DFT results

We ran r2SCAN+rVV10 on BaAg2GeSe2S2 in No. 5 and found that its principal component of the electric field gradient at the germanium site is 1.69 ×10²¹ V/m², its Ge quadrupolar asymmetry parameter ηQ is 0.27, its modulus of the germanium nuclear quadrupole coupling e²Qq/h is 8.03 MHz, its highest Ge NQR frequency is 1.33 MHz, its principal component of the electric field gradient at the selenium site is 28.7 ×10²¹ V/m² and its Se quadrupolar asymmetry parameter ηQ is 0.68.

When NiZn3 in No. 139 is calculated with r2SCAN meta-GGA, the principal component of the electric field gradient at the nickel site is -0.01 ×10²¹ V/m².

We ran r2SCAN meta-GGA on Y2Cu2Ag in No. 65 and found that its principal component of the electric field gradient at the silver site is -9.42 ×10²¹ V/m² and its Ag quadrupolar asymmetry parameter ηQ is 0.41.

When BaInAmO4 in P21/c is calculated with r2SCAN meta-GGA, the principal component of the electric field gradient at the barium site is 11.4 ×10²¹ V/m², the Ba quadrupolar asymmetry parameter ηQ is 0.36, the modulus of the barium nuclear quadrupole coupling e²Qq/h is 65.2 MHz, the highest Ba NQR frequency is 33.3 MHz, the principal component of the electric field gradient at the indium site is -4.28 ×10²¹ V/m² and the In quadrupolar asymmetry parameter ηQ is 0.86.

When RbBi2CuBr8 in No. 2 is calculated with r2SCAN+rVV10, the principal component of the electric field gradient at the rubidium site is 4.44 ×10²¹ V/m², the Rb quadrupolar asymmetry parameter ηQ is 0.26, the modulus of the rubidium nuclear quadrupole coupling e²Qq/h is 14.3 MHz, the highest Rb NQR frequency is 7.24 MHz, the principal component of the electric field gradient at the bismuth site is -30.5 ×10²¹ V/m² and the Bi quadrupolar asymmetry parameter ηQ is 0.17.

When CsCeP2S6 in No. 14 is calculated with r2SCAN+rVV10, the principal component of the electric field gradient at the cesium site is 2.60 ×10²¹ V/m², the Cs quadrupolar asymmetry parameter ηQ is 0.50, the modulus of the cesium nuclear quadrupole coupling e²Qq/h is 0.216 MHz and the highest Cs NQR frequency is 0.045 MHz.

When Cs4H2ClF in No. 74 is calculated with r2SCAN+rVV10, the principal component of the electric field gradient at the chlorine site is -0.27 ×10²¹ V/m², the Cl quadrupolar asymmetry parameter ηQ is 0.28, the modulus of the chlorine nuclear quadrupole coupling e²Qq/h is 0.539 MHz, the highest Cl NQR frequency is 0.273 MHz, the principal component of the electric field gradient at the fluorine site is 0.179 ×10²¹ V/m² and the F quadrupolar asymmetry parameter ηQ is 0.69.

When TaRh2Cu in No. 123 is calculated with r2SCAN meta-GGA, the principal component of the electric field gradient at the copper site is -3.07 ×10²¹ V/m², the Cu quadrupolar asymmetry parameter ηQ is 0.00, the modulus of the copper nuclear quadrupole coupling e²Qq/h is 16.4 MHz and the highest Cu NQR frequency is 8.18 MHz.

We ran r2SCAN+rVV10 on RbKAgBr3 in P21/m and found that its principal component of the electric field gradient at the rubidium site is 2.80 ×10²¹ V/m², its Rb quadrupolar asymmetry parameter ηQ is 0.42, its modulus of the rubidium nuclear quadrupole coupling e²Qq/h is 9.04 MHz, its highest Rb NQR frequency is 4.65 MHz, its principal component of the electric field gradient at the potassium site is -0.42 ×10²¹ V/m² and its K quadrupolar asymmetry parameter ηQ is 0.61.

When EuAgP4O12 in No. 14 is calculated with r2SCAN meta-GGA, the principal component of the electric field gradient at the silver site is 3.72 ×10²¹ V/m² and the Ag quadrupolar asymmetry parameter ηQ is 0.57.

When CaAg2Ga in No. 62 is calculated with r2SCAN meta-GGA, the principal component of the electric field gradient at the calcium site is 1.79 ×10²¹ V/m², the Ca quadrupolar asymmetry parameter ηQ is 0.55, the modulus of the calcium nuclear quadrupole coupling e²Qq/h is 1.76 MHz, the highest Ca NQR frequency is 0.365 MHz, the principal component of the electric field gradient at the silver site is -9.18 ×10²¹ V/m² and the Ag quadrupolar asymmetry parameter ηQ is 0.72.

When Ba2Pd4ZnIn3 in No. 115 is calculated with r2SCAN meta-GGA, the principal component of the electric field gradient at the barium site is 2.28 ×10²¹ V/m², the Ba quadrupolar asymmetry parameter ηQ is 0.79, the modulus of the barium nuclear quadrupole coupling e²Qq/h is 13.0 MHz, the highest Ba NQR frequency is 7.14 MHz, the principal component of the electric field gradient at the zinc site is 4.24 ×10²¹ V/m² and the Zn quadrupolar asymmetry parameter ηQ is 0.00.

When FrHCl2 in No. 71 is calculated with r2SCAN+rVV10, the principal component of the electric field gradient at the francium site is -5.38 ×10²¹ V/m², the Fr quadrupolar asymmetry parameter ηQ is 0.58, the principal component of the electric field gradient at the hydrogen site is 0.52 ×10²¹ V/m², the H quadrupolar asymmetry parameter ηQ is 0.17, the modulus of the hydrogen nuclear quadrupole coupling e²Qq/h is 0.036 MHz and the highest H NQR frequency is 0.029 MHz.

We ran r2SCAN+rVV10 on LiB2N2H11 in No. 14 and found that its principal component of the electric field gradient at the lithium site is -0.24 ×10²¹ V/m², its Li quadrupolar asymmetry parameter ηQ is 0.27, its modulus of the lithium nuclear quadrupole coupling e²Qq/h is 0.234 MHz and its highest Li NQR frequency is 0.118 MHz.

We ran r2SCAN+rVV10 on C10H16N4O7Zn in P-1 and found that its principal component of the electric field gradient at the zinc site is -5.31 ×10²¹ V/m², its Zn quadrupolar asymmetry parameter ηQ is 0.69, its modulus of the zinc nuclear quadrupole coupling e²Qq/h is 15.7 MHz and its highest Zn NQR frequency is 4.36 MHz.

When CaSn2Bi2 in No. 166 is calculated with r2SCAN+rVV10, the principal component of the electric field gradient at the calcium site is 0.26 ×10²¹ V/m², the Ca quadrupolar asymmetry parameter ηQ is 0.00, the modulus of the calcium nuclear quadrupole coupling e²Qq/h is 0.254 MHz, the highest Ca NQR frequency is 0.054 MHz, the principal component of the electric field gradient at the tin site is -3.38 ×10²¹ V/m² and the Sn quadrupolar asymmetry parameter ηQ is 0.00.

When YSc2SnN in No. 123 is calculated with r2SCAN meta-GGA, the principal component of the electric field gradient at the yttrium site is -14.1 ×10²¹ V/m², the Y quadrupolar asymmetry parameter ηQ is 0.00, the principal component of the electric field gradient at the scandium site is -8.35 ×10²¹ V/m², the Sc quadrupolar asymmetry parameter ηQ is 0.02, the modulus of the scandium nuclear quadrupole coupling e²Qq/h is 44.4 MHz and the highest Sc NQR frequency is 9.52 MHz.

We ran r2SCAN meta-GGA on Pd6Au5Bi in No. 71 and found that its principal component of the electric field gradient at the bismuth site is -25.4 ×10²¹ V/m², its Bi quadrupolar asymmetry parameter ηQ is 0.29, its modulus of the bismuth nuclear quadrupole coupling e²Qq/h is 259 MHz and its highest Bi NQR frequency is 42.8 MHz.

When BaN2Br2 in No. 164 is calculated with r2SCAN+rVV10, the principal component of the electric field gradient at the barium site is 4.31 ×10²¹ V/m², the Ba quadrupolar asymmetry parameter ηQ is 0.00, the modulus of the barium nuclear quadrupole coupling e²Qq/h is 24.6 MHz, the highest Ba NQR frequency is 12.3 MHz, the principal component of the electric field gradient at the nitrogen site is -10.7 ×10²¹ V/m² and the N quadrupolar asymmetry parameter ηQ is 0.00.

When FeRh5Ir2 in No. 139 is calculated with r2SCAN meta-GGA, the principal component of the electric field gradient at the iron site is -0.48 ×10²¹ V/m² and the Fe quadrupolar asymmetry parameter ηQ is 0.32.

When HfZrPd2 in P4/mmm is calculated with r2SCAN meta-GGA, the principal component of the electric field gradient at the hafnium site is -0.06 ×10²¹ V/m², the Hf quadrupolar asymmetry parameter ηQ is 0.00, the modulus of the hafnium nuclear quadrupole coupling e²Qq/h is 5.06 MHz, the highest Hf NQR frequency is 1.08 MHz, the principal component of the electric field gradient at the zirconium site is 0.15 ×10²¹ V/m² and the Zr quadrupolar asymmetry parameter ηQ is 0.00.

We ran r2SCAN meta-GGA on FeNiPt4 in No. 65 and found that its principal component of the electric field gradient at the iron site is -2.33 ×10²¹ V/m², its Fe quadrupolar asymmetry parameter ηQ is 0.04, its principal component of the electric field gradient at the nickel site is -2.85 ×10²¹ V/m², its Ni quadrupolar asymmetry parameter ηQ is 0.74, its modulus of the nickel nuclear quadrupole coupling e²Qq/h is 11.2 MHz and its highest Ni NQR frequency is 6.07 MHz.

When ScZr3Mo8 in No. 160 is calculated with r2SCAN meta-GGA, the principal component of the electric field gradient at the scandium site is 0.04 ×10²¹ V/m², the Sc quadrupolar asymmetry parameter ηQ is 0.00, the modulus of the scandium nuclear quadrupole coupling e²Qq/h is 0.237 MHz and the highest Sc NQR frequency is 0.051 MHz.

We ran r2SCAN+rVV10 on FrAgPuSe3 in Cmcm and found that its principal component of the electric field gradient at the francium site is 15.7 ×10²¹ V/m², its Fr quadrupolar asymmetry parameter ηQ is 0.20, its principal component of the electric field gradient at the silver site is -3.24 ×10²¹ V/m² and its Ag quadrupolar asymmetry parameter ηQ is 0.31.